DFT results

Ti8CdCu3 (C2/m, No. 12), +2.4% [001] uniaxial strain / HLE17 / near-Fermi-level density of states (DOS, window half-width ≈ 0.4 eV): 1.207 states/eV per atom
ordered Zr0.5Ti0.5Ta6W (Fm-3, No. 202), +3% [110] uniaxial strain / DFT-PBEsol / near-Fermi-level density of states (DOS, window half-width ≈ 0.4 eV): 1.010 states/eV per atom / energy relative to the unstrained structure: 6.285 meV atom⁻¹ / uniaxial stress (+ tensile, − compressive): 3.896 GPa
RbRaF6 (Pm-3) / mTASK (remark: doubtful: the cells may differ in a second way, such as a distortion that only some of them made, so their differences needn't come from the stated change) / near-Fermi-level density of states (DOS, window half-width ≈ 0.4 eV): 0.961 states/eV per atom
MnCo3Ga2 (P-3m1, No. 164) / DFT-r2SCAN / near-Fermi-level density of states (DOS, window half-width ≈ 0.4 eV): 0.611 states/eV per atom / spin polarization around the Fermi energy: 18.28 % / maximum local spin moment: 3.255 μB